Crystal, Symmetry, Case, Functional, Remark, Result
Heusler UNi2Sn, -, -, PBEsol+SOC, -, N(E) within ~0.2 eV of EF 1.389 states/eV per atom
YAu2Ga2, I4/mmm, "(100) surface, 6.0 Å film", rMS-RPBEl, -, N(E) within ~0.2 eV of EF 0.660 states/eV per atom
tetragonal MoCu5, "P4/mmm, no. 123", "(110) face, 9.0-Å-thick slab", HSE06, doubtful, N(E) within ~0.2 eV of EF 0.336 states/eV per atom
trigonal Ru3RhPt2, "P3m1, no. 156", -, MVS, -, N(E) within ~0.2 eV of EF 1.038 states/eV per atom
rhombohedral Ti2CuAl4, "R3m, no. 160", "(11-20) face, 7.0-Å-thick slab", WC, -, N(E) within ~0.2 eV of EF 0.823 states/eV per atom
hexagonal NbAuAl, "P-6m2, no. 187", "(11-20) face, 6.6-Å-thick slab", PBEsol, -, N(E) within ~0.2 eV of EF 0.862 states/eV per atom
TaIr5, Cmmm, "(010) surface, 17.4 Å film", r2SCAN, -, N(E) within ~0.2 eV of EF 0.769 states/eV per atom
tetragonal MgHf2Ni2, "P4/mbm, no. 127", "(100) face, 14.4-Å-thick slab", HSE06, -, N(E) within ~0.2 eV of EF 0.571 states/eV per atom
CaHgSn, -, "(10-10) film, about 8 Å thick, with Cd for the outermost Hg", HSE06, -, N(E) within ~0.2 eV of EF 0.509 states/eV per atom
tetragonal MgCe2Ni2, "P4/mbm, no. 127", "(100) face, 3.7-Å-thick slab", PBEsol, -, N(E) within ~0.2 eV of EF 3.452 states/eV per atom; spin polarisation in the vicinity of the Fermi level 76.52 %; highest spin moment of any atom 0.826 μ_B
orthorhombic AgCuNiSn, "Ama2, no. 40", "(010) face, 13.4-Å-thick slab", vdW-DF-cx, -, N(E) within ~0.2 eV of EF 0.503 states/eV per atom
hexagonal Y2TeSe, "P63/mmc, no. 194", "(11-20) face, 6.1-Å-thick slab", PBEsol, -, N(E) within ~0.2 eV of EF 0.612 states/eV per atom